Simulation summary

Q: What does HISS+SOC give for the (100) surface of HfAuAg (space group P4/nmm) (5.1 Å film)?
A: The calculated E_gap is 0.00 eV.

Q: What does PBEsol+SOC give for the (1 0 0) surface of LaCoSb2 (space group P4/nmm) (slab thickness = 6.5 Å)?
A: The calculated E_gap is 0.00 eV.

Q: What does HSE06+D3(BJ) give for In2Bi2SSeTe4 (space group Cm)?
A: The calculated E_gap is 0.61 eV.

Q: What does HSE06 give for a (010)-oriented film of Mn2GeO4 (about 14 Å thick, with zinc in place of the outermost manganese) (remark: doubtful)?
A: The calculated E_gap is 1.84 eV.

Q: What does HSE12s give for the (0 0 1) surface of Ra2GeO4 (space group I4/mmm) (slab thickness = 13.3 Å)?
A: The calculated E_gap is 3.09 eV.

Q: What does HSE03 give for Hf2TaNbGe2 (space group Immm)?
A: The calculated E_gap is 0.00 eV.

Task: estimate the r²SCAN+rVV10 result for the (11-20) surface of SrPb2Te3 (space group P-3m1) (11.5 Å film).
Answer: calculated E_gap 1.13 eV

Task: estimate the optB88-vdW result for the (11-20) surface of BaGeAs (space group P-6m2) (18.3 Å film).
Answer: calculated E_gap 0.00 eV

Task: estimate the r²SCAN+SOC result for La3AuS6 (space group P-1).
Answer: calculated E_gap 1.20 eV

Task: estimate the HSE06 result for the (1 0 0) surface of ZrCoSi (space group P4/nmm) (slab thickness = 16.7 Å).
Answer: calculated E_gap 0.00 eV

Task: estimate the PBEsol result for the (1 1 0) surface of SrY3In2 (space group Pmc21) (slab thickness = 14.0 Å).
Answer: calculated E_gap 0.00 eV

Task: estimate the r2SCAN result for the (1 0 1) surface of Zr2Nb2Pd (space group I4/mmm) (slab thickness = 6.5 Å).
Answer: calculated E_gap 0.00 eV

Q: What does HSE06 give for the (1 0 0) surface of Ta3Pd (space group Cmmm) (slab thickness = 3.4 Å)?
A: The calculated E_gap is 0.00 eV.

Q: What does AM05 give for the (111) surface of Cu3Zn (space group Pm-3m) (6.3 Å film)?
A: The calculated E_gap is 0.00 eV.

Task: estimate the HSE03 result for the (11-20) surface of Cr2C (space group R-3m) (slab thickness = 5.5 Å).
Answer: calculated E_gap 0.00 eV

Task: estimate the HSE06 result for Pb2CdSnTe4 (space group P4mm).
Answer: calculated E_gap 0.00 eV